First-principles data

compound & symmetry & theory & density ρ [g cm⁻³] & ΔE vs. competing phases [meV per atom] \\
\hline
La$_{3}$Mn$_{2}$As$_{2}$F$_{7}$ & Amm2 & r²SCAN+U & 5.51 & 41 \\